DFT results

Meep, on r2SCAN run on Fe₅TiO₈ [R3̄m] finished: wire-grid extinction ratio at 193 nm = 29.5 dB, wire-grid transmittance at 193 nm = 30 %
Meep, on r2SCAN with the gap of HSE06 run on olivine-type Mn₂SiS₄ finished: wire-grid extinction ratio at 193 nm = 37.0 dB, wire-grid transmittance at 193 nm = 21 %
Meep, on r2SCAN run on Hf₃CN [C2/m] finished: wire-grid extinction ratio at 193 nm = 33.4 dB, wire-grid transmittance at 193 nm = 27 %
Meep, on r2SCAN with the gap of HSE06 run on K₁₄TlY₁₀Sc₅S₃₀ [C2] finished: wire-grid extinction ratio at 193 nm = 59.3 dB, wire-grid transmittance at 193 nm = 28 %
Meep, on r2SCAN with the gap of HSE06 run on orthorhombic ZnSnN₂ [Pna2₁] finished: wire-grid extinction ratio at 193 nm = 35.3 dB, wire-grid transmittance at 193 nm = 27 %
an index that was given by hand run on Ge2MoN4 [P63/mmc], gap: HSE06, wavelength: 193, period: 100, width: 30, height: 150 (remark: with an index that was given by hand) finished: wire-grid extinction ratio at 193 nm = 43.9 dB, wire-grid transmittance at 193 nm = 28 %, film's refractive index n at 193 nm = 2.17, film's extinction coefficient k at 193 nm = 1.22
Meep, on r2SCAN with the gap of HSE06 run on ScGaTi₂Sn₂Nb₂O₁₆ [P2] finished: wire-grid extinction ratio at 193 nm = 40.8 dB, wire-grid transmittance at 193 nm = 26 %
Meep, on r2SCAN with the gap of HSE06 run on Na2AgPS4 [P21] finished: wire-grid extinction ratio at 193 nm = 37.6 dB, wire-grid transmittance at 193 nm = 26 %
Meep, on r2SCAN+rVV10 with the gap of HSE06 run on ordered RbInTe₀.₅S₁.₅ [Fmm2] finished: wire-grid extinction ratio at 193 nm = 32.7 dB, wire-grid transmittance at 193 nm = 26 %
Meep, on r2SCAN+rVV10 with the gap of HSE06 run on PbHfO₃ [R3c] finished: wire-grid extinction ratio at 193 nm = 33.9 dB, wire-grid transmittance at 193 nm = 18 %
Meep, on r2SCAN with the gap of HSE06 run on pyrite-type MnS₂ finished: wire-grid extinction ratio at 193 nm = 38.7 dB, wire-grid transmittance at 193 nm = 20 %
Meep, on r2SCAN+U with the gap of HSE06 run on Li₂CrW₂O₈ [P1̄] finished: wire-grid extinction ratio at 193 nm = 30.4 dB, wire-grid transmittance at 193 nm = 28 %
Meep, on r2SCAN with the gap of HSE06 run on BiCdO₂Br [Pnma] finished: wire-grid extinction ratio at 193 nm = 34.8 dB, wire-grid transmittance at 193 nm = 25 %
Meep, on r2SCAN+rVV10 with the gap of HSE06 run on BaBi₂O₄ [C2/c] finished: wire-grid extinction ratio at 193 nm = 37.7 dB, wire-grid transmittance at 193 nm = 29 %
Meep, on r2SCAN with the gap of HSE06 run on Ba₆Ru₂NH₁₂F [P4/mnc] finished: wire-grid extinction ratio at 193 nm = 29.7 dB, wire-grid transmittance at 193 nm = 28 %
an index that was given by hand run on BaLa₂Se₂F₄ [I4/mmm], gap: HSE06, wavelength: 193, period: 100, width: 30, height: 150 (remark: a lower bound, with an index that was given by hand) finished: wire-grid extinction ratio at 193 nm = 64.4 dB
Meep, on r2SCAN with the gap of HSE06 run on KNaGdScS₄ [P2₁/m] finished: wire-grid extinction ratio at 193 nm = 53.3 dB, wire-grid transmittance at 193 nm = 28 %
Meep, on r2SCAN run on La₅Mg₂N₆ [P6₃/mmc] finished: wire-grid extinction ratio at 193 nm = 37.4 dB, wire-grid transmittance at 193 nm = 27 %
Meep, on r2SCAN run on LaYSbS [R3m], gap: HSE06, wavelength: 193, period: 100, width: 30, height: 150 finished: wire-grid extinction ratio at 193 nm = 26.0 dB, wire-grid transmittance at 193 nm = 28 %
Meep, on r2SCAN with the gap of HSE06 run on MgPdF6 [P312] finished: wire-grid extinction ratio at 193 nm = 17.8 dB, wire-grid transmittance at 193 nm = 39 %
Meep, on r2SCAN with the gap of HSE06 run on orthorhombic MnGeN₂ finished: wire-grid extinction ratio at 193 nm = 25.1 dB, wire-grid transmittance at 193 nm = 31 %
Meep, on r2SCAN+U with the gap of HSE06 run on stannite-type Cu₂FeGeS₄, gap: HSE06, wavelength: 193, period: 100, width: 30, height: 150 finished: wire-grid extinction ratio at 193 nm = 36.4 dB, wire-grid transmittance at 193 nm = 24 %
Meep, on r2SCAN run on Ni₂FeS₃ [Pnma], gap: HSE06, wavelength: 193, period: 100, width: 30, height: 150 finished: wire-grid extinction ratio at 193 nm = 33.6 dB, wire-grid transmittance at 193 nm = 26 %
Meep, on r2SCAN with the gap of HSE06 run on ZnSn2Cl6 [P1] finished: wire-grid extinction ratio at 193 nm = 30.8 dB, wire-grid transmittance at 193 nm = 29 %
Meep, on r2SCAN run on NiIr₂O₆ [P4₂/mnm], gap: HSE06, wavelength: 193, period: 100, width: 30, height: 150 finished: wire-grid extinction ratio at 193 nm = 38.1 dB, wire-grid transmittance at 193 nm = 28 %
Meep, on r2SCAN with the gap of HSE06 run on Ga2Al3SeI9 [P1] finished: wire-grid extinction ratio at 193 nm = 49.3 dB, wire-grid transmittance at 193 nm = 27 %
Meep, on PBEsol with the gap of HSE06 run on GeSeS [I-42d], gap: HSE06, wavelength: 193, period: 100, width: 30, height: 150 finished: wire-grid extinction ratio at 193 nm = 27.6 dB, wire-grid transmittance at 193 nm = 31 %
Meep, on r2SCAN+rVV10 with the gap of HSE06 run on stibioclaudetite (SbAsO₃) finished: wire-grid extinction ratio at 193 nm = 39.9 dB, wire-grid transmittance at 193 nm = 26 %
Meep, on r2SCAN+U run on Ti₃Ta₂V₄WO₂₀ [Cmmm], gap: own, wavelength: 193, period: 100, width: 30, height: 150 finished: wire-grid extinction ratio at 193 nm = 35.5 dB, wire-grid transmittance at 193 nm = 29 %
Meep, on r2SCAN with the gap of HSE06 run on NaGaSe2 [I-42d], gap: HSE06, wavelength: 193, period: 100, width: 30, height: 150 finished: wire-grid extinction ratio at 193 nm = 33.4 dB, wire-grid transmittance at 193 nm = 26 %
Meep, on r2SCAN with the gap of HSE06 run on CdAs₂Cl₂ [R3̄m] finished: wire-grid extinction ratio at 193 nm = 29.1 dB, wire-grid transmittance at 193 nm = 28 %
Meep, on r2SCAN with the gap of HSE06 run on Y₂Ag₇O₂IBr₇Cl [I4mm] finished: wire-grid extinction ratio at 193 nm = 35.9 dB, wire-grid transmittance at 193 nm = 29 %